At the HSE06 (partly with r2SCAN force constants) + T-matrix and Boltzmann transport level, Ca on Si's site in 4H-SiC in P63mc (4H polytype, quasi-cubic (k) Si site, charge -2, no free-carrier scattering, averaged over directions) (remark: the same calculation in r2SCAN missed its lab check on dopants that give free carriers; the defect's scattering is probably a little low; from a small supercell, whose images affect the defect strongly) shows a κ_lat(300 K) at a defect concentration of 1×10¹⁷ cm⁻³ of 468 W/m·K, a lattice thermal conductivity at 300 K for a defect concentration of 1 × 10¹⁸ cm⁻³ of 442 W/m·K, a k_L (300 K, defect conc. 1e19 cm⁻³) of 348 W/m·K and a phononic thermal conductivity at 300 K with 1 × 10²⁰ defects per cubic centimeter of 192 W/m·K. At the r2SCAN + T-matrix and Boltzmann transport level, nitrogen-site chlorine in AlN (charge +2, no free-carrier scattering, 1e20 defects/cm³, averaged over directions) (remark: this method missed its lab check on dopants that give free carriers; the defect's scattering is probably a little low) shows a lattice contribution to thermal conductivity at 300 K including boundary scattering with L_b = 20 nm of 26.7 W/m·K, a lattice contribution to thermal conductivity at 300 K including boundary scattering with L_b = 100 nm of 53.5 W/m·K and a lattice contribution to thermal conductivity at 300 K including boundary scattering with L_b = 1000 nm of 96.4 W/m·K.